Calculated properties

We ran r2SCAN+D3(BJ) on C6H8Al2O4 (P-1) (-1% uniaxial strain along [001]) and found that its calculated lowest direct bandgap is 3.747 eV.
When tetragonal CoNi3 (I4/mmm, #139) is calculated with PBEsol, the theoretical density is 9.413 g/cm3, the average distance from each atom to its closest neighbor is 2.440 angstrom, the a is 3.451 angstrom, the unit-cell parameter c is 6.964 angstrom and the mean distance between the nickel site and the 12 closest atoms is 2.447 angstrom.
When rhombohedral Cs3Rb2CuBiSb (R3m, #160) (under 6 GPa pressure) is calculated with CHGNet 0.3.0 (machine-learned potential), the cell volume per atom is 33 Å³ per atom.
We ran PET-OMAD-S+D3(BJ) (machine-learned potential) on Mo2SSe3 (Pmm2) and found that its cell volume per atom is 18 Å³ per atom.
We ran PET-OMat-S (machine-learned potential) on V4Co5Bi5 (I-4) and found that its elastic stiffness c44 is 42.32 GPa, its Voigt-Reuss-Hill Poisson ratio ν_VRH is 0.294, its v_L (polycrystal) is 3.986 km s⁻¹, its polycrystalline transverse sound velocity is 2.153 km s⁻¹ and its Debye temperature derived from elastic moduli is 270.4 K.
We ran PBEsol on orthorhombic LaYAl2O6 (Imm2, #44) and found that its effective mass of electrons is 0.78 m₀.
We ran PBEsol on monoclinic In4AlN3As2 (Cm, #8) and found that its DOS within ~0.2 eV of E_F is 0.091 states/eV per atom.
When orthorhombic PbMgLa2O5 (Immm, #71) (lattice parameters set to BaMgLa2O5 values) is calculated with TASK, the effective mass of electrons is 0.55 m₀.
We ran AM05 on rhombohedral HfTaCr2C4 (R-3m, #166) and found that its magnetization M is 0.3 μB per atom.
We ran PET-OMat-S+D3(BJ) (machine-learned potential) on cubic sodium niobium oxide (Pm-3m, #221) (under 4 GPa pressure) and found that its min. optical phonon freq. at Γ (imag. as negative) is -150.7 cm^-1.
We ran PBEsol on Y2Fe3RuGe4 (C222) and found that its cell volume per atom is 16 Å³ per atom.
When NiO (R-3m) (+0.75% uniaxial strain along [1-100]) is calculated with rigid-ion Morse (force field), the elastic strain energy is 0.446 meV atom⁻¹ and the σ (uniaxial, tension positive) is 2.111 GPa.